DFT results

Formula; Case; Functional; Remark; Median of the three pseudocubic lattice parameters [angstrom]
Ba-doped, O-deficient tetragonal Hf₀.₅Zr₀.₅O₂ (P42/nmc) with Ba on 6.25% of cation sites and compensating vacancies on 3.12% of O sites; in-plane lattice fixed to the polar phase's (111) plane at +2% biaxial strain, most stable orientation of this phase, one Hf₁₅Zr₁₅Ba₂O₆₂ special quasirandom structure; r2SCAN; "not checked against measurements; the tetragonal cell is distorted, and is tetragonal only on average"; 5.193
Y-doped, O-deficient tetragonal HfO₂ (P42/nmc) with Y on 6.25% of cation sites and compensating vacancies on 1.56% of O sites; in-plane lattice fixed to the polar phase's (001) plane at 0% biaxial strain, most stable orientation of this phase, one Hf₃₀Y₂O₆₃ special quasirandom structure; r2SCAN+rVV10; "not checked against measurements; the tetragonal cell is distorted, and is tetragonal only on average"; 5.087